{"compound": "InGaZnO4 in a low-density amorphous state at 4.75 g/cm³", "system": "Ga atom (with a share of the trapped electrons; neighbours O at 1.84, 1.93 and 1.95 Å; nearest metal Zn at 2.40 Å; 3.74 Å from the defect) at an O vacancy holding one H (charge -1; as H on metal; the missing O was bonded to 1 Ga and 3 Zn; nearest metals Ga at 1.7 Å, Zn at 1.8 Å, Zn at 2.1 Å, Ga at 3.7 Å and In at 3.7 Å)", "method": "HSE06 on r2SCAN geometries", "remark": "such values missed their lab check; a learned potential made the glass; it may ionize in a larger cell; metals trap two of the electrons, and in HSE06 such forms are almost never as stable as charge +1", "⁷¹Ga quadrupolar coupling constant C_Q [MHz]": 30.9, "asymmetry parameter η of the electric field gradient tensor": 0.77}